Calculated properties

Crystal; Case; Functional; Remark; Oxygen-17 quadrupolar coupling C_Q [MHz]; EFG asymmetry parameter η
amorphous InGaZnO4 (cooled at 270 K/ps); "O atom (of a hydroxyl; neighbours Zn at 2.01 Å (which has 5 O), In at 2.14 Å (5 O); H at 0.979 Å; 0.98 Å from the defect) at an O vacancy holding two H (charge +2; as one H on metal and a hydroxyl; the missing O was bonded to 2 In and 1 Ga; nearest metals Ga at 1.8 Å, In at 2.4 Å, Zn at 2.9 Å, In at 3.0 Å and In at 3.7 Å)"; LAK on r2SCAN geometries; "such values missed their lab check; a learned potential made the glass"; -5.83; 0.67